Calculated properties

AcO(N3) in I4/mmm, no. 139 was studied in r²SCANh, where its net magnetization equals 0.00 Bohr magnetons per atom. Within r²SCAN+rVV10, K4Hg2I3Br5 in P1, no. 1 is found to have a net magnetization of 0.00 Bohr magnetons per atom. Within r²SCAN+rVV10, BaAg2Te2 in Pnma, no. 62 is found to have a net magnetization of 0.00 Bohr magnetons per atom. Within r²SCAN+rVV10, Tl2Ag2SiS4 in Fddd is found to have a net magnetization of 0.00 Bohr magnetons per atom. Na2Ca3Sb4 in P21/c was studied in r²SCAN+rVV10, where its net magnetization equals 0.00 Bohr magnetons per atom. Cs2WO4 in Fd-3m was studied in r²SCAN, where its net magnetization equals 0.00 Bohr magnetons per atom. UAl2 in Fd-3m, no. 227 was studied in r²SCAN, where its net magnetization equals 0.00 Bohr magnetons per atom. CeZnSi in P6_3/mmc, no. 194 was studied in r²SCAN, where its net magnetization equals 0.43 Bohr magnetons per atom.